tetragonal YOCl was studied in MACE-MPA-0 (machine-learned potential) (remark: without LO-TO splitting), where its highest-frequency Γ mode without LO–TO splitting equals 485 cm⁻¹.